According to r²SCAN+SOC, WV(001) surface in P4/nmm (slab thickness = 12.2 Å) has a work function Φ of 4.18 eV.
At the HSE06 level, Bi4ZnMgSr2(100) surface in I-4m2 (slab thickness = 11.4 Å) shows a work function Φ of 3.89 eV.
At the PBEsol level, Al4Cu2Ag(100) surface in I4mm (slab thickness = 6.9 Å) (remark: doubtful: the cell's symmetry or starting geometry may have kept it from a lower structure) shows a work function Φ of 4.12 eV.
At the HISS level, Zn3Ag4(100) surface in I4/mmm (slab thickness = 7.6 Å) shows a work function Φ of 3.99 eV.